Calculated properties

Fe + Ag system (two neutral atoms in free space), energetically lowest electronic state obtained | scalar-relativistic r2SCAN | energy of the next electron configuration found above the lowest at 0.3 Å separation 0.62 eV | energy of the next electron configuration found above the lowest at 0.45 Å separation 0.98 eV | energy of the next electron configuration found above the lowest at 0.5 Å separation 0.37 eV | energy of the next electron configuration found above the lowest at 0.6 Å separation 0.53 eV | energy of the next electron configuration found above the lowest at 0.7 Å separation 0.42 eV | energy of the next electron configuration found above the lowest at 0.8 Å separation 0.40 eV
an isolated pair of neutral Ca and I atoms, lowest electronic state found | scalar-relativistic r2SCAN | energy of the next electron configuration found above the lowest at 0.3 Å separation 0.99 eV | energy of the next electron configuration found above the lowest at 0.8 Å separation 0.27 eV | energy of the next electron configuration found above the lowest at 1 Å separation 0.73 eV | energy of the next electron configuration found above the lowest at 1.1 Å separation 0.37 eV | energy of the next electron configuration found above the lowest at 1.2 Å separation 0.77 eV | energy of the next electron configuration found above the lowest at 1.3 Å separation 0.04 eV
an isolated pair of neutral Ne and Mn atoms, lowest electronic state found | scalar-relativistic r2SCAN | energy of the next electron configuration found above the lowest at 0.6 Å separation 0.76 eV | energy of the next electron configuration found above the lowest at 0.7 Å separation 0.68 eV | energy of the next electron configuration found above the lowest at 0.8 Å separation 0.35 eV | energy of the next electron configuration found above the lowest at 0.9 Å separation 0.09 eV | energy of the next electron configuration found above the lowest at 1 Å separation 0.94 eV | energy of the next electron configuration found above the lowest at 1.2 Å separation 0.94 eV
an isolated pair of neutral Mg and Ba atoms, lowest electronic state found | scalar-relativistic r2SCAN | energy of the next electron configuration found above the lowest at 1.1 Å separation 0.01 eV | energy of the next electron configuration found above the lowest at 1.2 Å separation 0.08 eV | energy of the next electron configuration found above the lowest at 1.3 Å separation 0.17 eV | energy of the next electron configuration found above the lowest at 1.4 Å separation 0.60 eV | energy of the next electron configuration found above the lowest at 2 Å separation 0.99 eV | energy of the next electron configuration found above the lowest at 2.2 Å separation 0.81 eV
Ga + Mo system (two neutral atoms in free space), energetically lowest electronic state obtained | scalar-relativistic r2SCAN | energy of the next electron configuration found above the lowest at 0.4 Å separation 0.47 eV | energy of the next electron configuration found above the lowest at 0.45 Å separation 0.82 eV | energy of the next electron configuration found above the lowest at 0.6 Å separation 0.85 eV | energy of the next electron configuration found above the lowest at 0.7 Å separation 0.41 eV | energy of the next electron configuration found above the lowest at 0.8 Å separation 0.26 eV | energy of the next electron configuration found above the lowest at 0.9 Å separation 0.17 eV
Be + Cd system (two neutral atoms in free space), energetically lowest electronic state obtained | scalar-relativistic r2SCAN | energy of the next electron configuration found above the lowest at 2.2 Å separation 0.62 eV | energy of the next electron configuration found above the lowest at 2.4 Å separation 0.92 eV
Sb + Hg system (two neutral atoms in free space), energetically lowest electronic state obtained | scalar-relativistic r2SCAN | energy of the next electron configuration found above the lowest at 0.4 Å separation 0.58 eV | energy of the next electron configuration found above the lowest at 0.5 Å separation 0.27 eV | energy of the next electron configuration found above the lowest at 0.6 Å separation 0.44 eV | energy of the next electron configuration found above the lowest at 0.8 Å separation 0.08 eV | energy of the next electron configuration found above the lowest at 0.9 Å separation 0.46 eV | energy of the next electron configuration found above the lowest at 1.2 Å separation 0.44 eV
F + Br system (two neutral atoms in free space), energetically lowest electronic state obtained | scalar-relativistic r2SCAN | energy of the next electron configuration found above the lowest at 0.2 Å separation 0.96 eV | energy of the next electron configuration found above the lowest at 0.25 Å separation 0.85 eV | energy of the next electron configuration found above the lowest at 0.45 Å separation 0.41 eV
S + Kr system (two neutral atoms in free space), energetically lowest electronic state obtained | scalar-relativistic r2SCAN | energy of the next electron configuration found above the lowest at 0.2 Å separation 0.55 eV | energy of the next electron configuration found above the lowest at 0.25 Å separation 0.17 eV | energy of the next electron configuration found above the lowest at 0.3 Å separation 0.97 eV | energy of the next electron configuration found above the lowest at 0.35 Å separation 0.06 eV | energy of the next electron configuration found above the lowest at 0.4 Å separation 0.04 eV | energy of the next electron configuration found above the lowest at 0.45 Å separation 0.29 eV
Zn + Tc system (two neutral atoms in free space), energetically lowest electronic state obtained | scalar-relativistic r2SCAN | energy of the next electron configuration found above the lowest at 1.2 Å separation 0.40 eV | energy of the next electron configuration found above the lowest at 1.3 Å separation 0.83 eV | energy of the next electron configuration found above the lowest at 1.4 Å separation 0.01 eV | energy of the next electron configuration found above the lowest at 1.5 Å separation 0.69 eV | energy of the next electron configuration found above the lowest at 1.8 Å separation 0.58 eV | energy of the next electron configuration found above the lowest at 2 Å separation 0.06 eV
Li + W system (two neutral atoms in free space), energetically lowest electronic state obtained | scalar-relativistic r2SCAN | energy of the next electron configuration found above the lowest at 0.4 Å separation 0.29 eV | energy of the next electron configuration found above the lowest at 0.45 Å separation 0.83 eV | energy of the next electron configuration found above the lowest at 1.1 Å separation 0.95 eV | energy of the next electron configuration found above the lowest at 1.2 Å separation 0.77 eV | energy of the next electron configuration found above the lowest at 1.3 Å separation 0.67 eV | energy of the next electron configuration found above the lowest at 1.4 Å separation 0.55 eV
an isolated pair of neutral He and Ti atoms, lowest electronic state found | scalar-relativistic r2SCAN | energy of the next electron configuration found above the lowest at 0.9 Å separation 0.31 eV | energy of the next electron configuration found above the lowest at 1 Å separation 0.04 eV | energy of the next electron configuration found above the lowest at 1.1 Å separation 0.19 eV | energy of the next electron configuration found above the lowest at 1.2 Å separation 0.37 eV | energy of the next electron configuration found above the lowest at 1.3 Å separation 0.51 eV | energy of the next electron configuration found above the lowest at 1.4 Å separation 0.61 eV